DFT results

Compound  Space group  Theory  Density [g/cm³]  Energy above competing phases [meV/atom]  Cohesive energy [eV/atom]  States at Fermi level [per eV per atom]
cubic La3HgN  Pm-3m  r2SCAN meta-GGA  7.89  -67  4.32  0.76